First-principles data

ordered Hf0.5Ti0.5SiO4 [Cmmm], SL with (m, n) = (1, 1) by GGA-PBE -> directionally averaged hole effective mass (harmonic mean) 1.866 m_e
ordered Cd0.5Mg0.5O [P-4m2] by BLYP -> directionally averaged hole effective mass (harmonic mean) 0.710 m_e
cubic lanthanum aluminium oxide by GGA-PBEsol (remark: doubtful) -> directionally averaged hole effective mass (harmonic mean) 0.882 m_e
ThNBr (thorium nitride bromide) [P4/nmm] by r²SCAN (remark: doubtful) -> directionally averaged hole effective mass (harmonic mean) 1.034 m_e
ordered Ba0.5Sr0.5TiO3 [P4/mmm], SL with (m, n) = (1, 1) by GGA-PBEsol (remark: doubtful) -> directionally averaged hole effective mass (harmonic mean) 1.125 m_e
ordered AlP0.5As0.5 [P-4m2] by PBE+D3 -> directionally averaged hole effective mass (harmonic mean) 0.290 m_e
ZrPtGe [F-43m] by GGA-PBEsol -> directionally averaged hole effective mass (harmonic mean) 0.392 m_e, G_Hill 64.68 GPa, Young's modulus (Voigt–Reuss–Hill average) 170.8 GPa, elastic constant C11 223.2 GPa, elastic constant C12 126.3 GPa, elastic constant C44 78.54 GPa
ordered ZnSe0.5S0.5 [Pmn21] by GGA-PBEsol -> directionally averaged hole effective mass (harmonic mean) 0.325 m_e
SbAsSSeI2 [P21], 2 + 2 superlattice by mBJ (remark: doubtful) -> directionally averaged hole effective mass (harmonic mean) 0.666 m_e
ordered Hg0.5Mg0.5S [P63mc] by GGA-PBEsol -> directionally averaged hole effective mass (harmonic mean) 0.289 m_e
InZnPS [R3m] by DFT-LDA -> directionally averaged hole effective mass (harmonic mean) 0.182 m_e
ordered MoSSe0.75Te0.25 [Pm] by GFN1-xTB (tight binding) (remark: doubtful: it relaxed to a cell whose proportions differ from the given one's by over 8%) -> directionally averaged hole effective mass (harmonic mean) 1.210 m_e